Ti₈Al₂C₃NO₂ (space group No. 8) by MACE-MPA-0 (machine-learned potential) -> bulk modulus B 149 GPa
YAu₄ (space group No. 12), (1 0 0) facet, 10.0 Å film by rMS-RPBEl (remark: doubtful: it includes the strain energy of another functional's geometry) -> surface energy 1.19 J/m^2
La₂Pd₃AlSi₄ (space group No. 115) by r²SCAN -> unit-cell parameter a 4.228 Å, lattice parameter c 10.34 Å
Y₂FeCo₃Si₄ (space group No. 115), rhodium incorporated on the cobalt sublattice (site 2 of 3), 1 in 12 by GGA-PBEsol -> DOS within ~0.4 eV of EF 0.578 states/eV per atom
SrCa₂Pt (space group No. 62), neutral strontium vacancy, 32-atom cell by r²SCAN -> greatest distance moved by any host atom 0.371 Å
PbCdSnTe₃ (space group No. 44), (0 1 0) facet, 9.4 Å film by DFT-LDA -> conduction band minimum below the vacuum level 4.56 eV
SrPtGa3 (space group Cmcm) by r²SCAN -> DOS within ~0.2 eV of EF 0.283 states/eV per atom
Sr₂CrTaO₆ (space group No. 87), neutral oxygen vacancy (4-fold site), 30-atom cell by r²SCAN (remark: not the ground state) -> average outward breathing displacement of the defect's nearest neighbours -0.038 Å, greatest distance moved by any host atom 0.113 Å